Q: What does r2SCAN+rVV10//rev-vdW-DF2 give for the reaction Ru(tmm)(CO)3(g) + 11/3 O3(g) → Ru(s) + 4 CO2(g) + 3 CO(g) + 3 H2O(g) (tmm: trimethylenemethane) (remark: this method missed its lab check, putting depositions too far uphill)?
A: The reaction energy from total electronic energies is -26.97 eV, the free energy of reaction, ΔGr, at 200 °C and a partial pressure of 1 bar for each gas is -30.55 eV, the free energy of reaction, ΔGr, at 300 °C and a partial pressure of 1 bar for each gas is -31.30 eV and the free energy of reaction, ΔGr, at 400 °C and a partial pressure of 1 bar for each gas is -32.04 eV.

Task: estimate the RPBE//rev-vdW-DF2 result for the reaction Mo(PF3)6(g) + 18 HCHO(g) → Mo(s) + 18 CO(g) + 6 PH3(g) + 18 HF(g) (remark: this method missed its lab check, putting depositions too far uphill).
Answer: reaction energy from total electronic energies 14.22 eV, free energy of reaction, ΔGr, at 200 °C and a partial pressure of 1 bar for each gas -3.94 eV, free energy of reaction, ΔGr, at 300 °C and a partial pressure of 1 bar for each gas -7.32 eV and free energy of reaction, ΔGr, at 400 °C and a partial pressure of 1 bar for each gas -10.69 eV